formula & symmetry & case & functional & density of states within about 0.4 eV of the Fermi energy [states/eV per atom] \\
\hline
Sr4InAu3N4 & I4mm & - & hybrid DFT (HSE06) & 0.369 \\
Nb2RhCo & P4/mmm & neutral niobium on the cobalt site (Nb_Co), 32-atom cell & DFT (r2SCAN) & 0.886 \\